First-principles data

- hexagonal Y3InO (No. 194), Va_O[0] center, periodic cell with 30 atoms: DFT (LDA) D(E) averaged from about 0.4 eV below to about 0.4 eV above EF 0.896 states/eV per atom